First-principles data

Calculations on an As dangling bond (backed by one Al, one Ga and one In) with added OH near the interface of Al2O3 on As-terminated In0.5Ga0.5As(001) (0.8 Å into the In0.5Ga0.5As from interface 2, the lower As-terminated (001) face of In0.5Ga0.5As against Al2O3) with r²SCAN (remark: one site in one model; one charge is only metastable; a lower structure may be missing; the passivant also bonds to other atoms; the passivant doesn't stay bonded at the defect; the defect moves or rebonds away from this site; a nearby site is lower; a lower state of another sort isn't counted; the same calculation in HSE06 missed its lab check) yield an ε(0/-1) − E_VBM, In0.5Ga0.5As of -0.15 eV.